DFT results

crystal & space group & system & theory & remark & result \\
\hline
Ca2GeO4 & I4/mmm & at 16 GPa & DFT-HSE06 & - & calculated band gap E_g 6.15 eV \\
MnCoPd2Ni2 & P2/m & -0.75% uniaxial strain along [010] & PBEsol+DMFT & - & calculated band gap E_g 0.00 eV \\
ErV2 & P6/mmm & - & DFT-PBEsol & - & stiffness matrix element C13 66.63 GPa; stiffness matrix element C33 142.2 GPa; stiffness matrix element C44 24.64 GPa; maximum spin magnetic moment on a single atom 2.546 μB; Poisson's ratio ν_H in the Hill approximation 0.360; polycrystalline longitudinal sound velocity 4.104 km/s \\
tetragonal Au4Cu3In & I4/mmm & +1.6% [100] uniaxial strain & PET-OMAD-S (machine-learned potential) & - & V/N 15.4 Å³ per atom \\
CdSnO3 & R-3c & +2% biaxial strain in the (0001) plane & DFT-r2SCAN & - & onset energy of strong light absorption (abs. coeff. 10/μm) 3.131 eV; reflectance at 589 nm 15.80 %; refractive index at 589 nm 2.309; refractive index at 193 nm 2.258; extinction coefficient k at 193 nm 0.832 \\
tetragonal Cs4SnPb3Br12 & I4/m & - & TM & - & calculated band gap E_g 1.65 eV \\
cubic TiIrCu4 & F-43m & biaxially strained by +2.4% in the (001) plane, cell otherwise fixed & HISS & - & calculated band gap E_g 0.00 eV \\
Ga2In4AsSb5 & Pmm2 & - & B3PW91 & doubtful & calculated band gap E_g 0.37 eV \\